Calculated properties

According to HISS+SOC, Al₂GaInP₂Sb₂ in #6 has a Vickers hardness (empirical model) of 6.078 GPa, a longitudinal sound velocity vl (polycrystalline) of 5.287 km/s, a shear sound speed (polycrystalline) of 3.011 km/s and a ΘD (elastic) of 338.8 K.

At the HSE06 hybrid DFT level, Al₃GaSb₃As in #25 shows a Vickers hardness (empirical model) of 5.347 GPa, a longitudinal sound velocity vl (polycrystalline) of 4.889 km/s, a shear sound speed (polycrystalline) of 2.824 km/s and a ΘD (elastic) of 308.8 K.

According to GGA-PBEsol, Ga₂BP₃ in #36 has a Vickers hardness (empirical model) of 10.99 GPa, a longitudinal sound velocity vl (polycrystalline) of 7.117 km/s, a shear sound speed (polycrystalline) of 4.257 km/s and a ΘD (elastic) of 548.1 K.

According to GGA-PBEsol, InAl₃AsSb₃ in #8 has a Vickers hardness (empirical model) of 4.312 GPa, a longitudinal sound velocity vl (polycrystalline) of 4.486 km/s, a shear sound speed (polycrystalline) of 2.491 km/s and a ΘD (elastic) of 269.8 K.

According to GGA-PBEsol, Al₄GaInP₂Sb₄ in #8 has a Vickers hardness (empirical model) of 4.827 GPa, a longitudinal sound velocity vl (polycrystalline) of 4.836 km/s, a shear sound speed (polycrystalline) of 2.706 km/s and a ΘD (elastic) of 300.1 K.

According to GGA-PBEsol, B6Sb5P in P31m has a Vickers hardness (empirical model) of 14.68 GPa, a longitudinal sound velocity vl (polycrystalline) of 6.442 km/s, a shear sound speed (polycrystalline) of 4.063 km/s and a ΘD (elastic) of 522.3 K.

According to SOGGA, Sn₅Si₃ in #215 has a Vickers hardness (empirical model) of 4.771 GPa, a longitudinal sound velocity vl (polycrystalline) of 4.482 km/s, a shear sound speed (polycrystalline) of 2.528 km/s and a ΘD (elastic) of 274.2 K.

At the GGA-PBEsol level, SnSi₅N₈ in #6 shows a Vickers hardness (empirical model) of 13.26 GPa, a longitudinal sound velocity vl (polycrystalline) of 8.786 km/s, a shear sound speed (polycrystalline) of 4.755 km/s and a ΘD (elastic) of 703.3 K.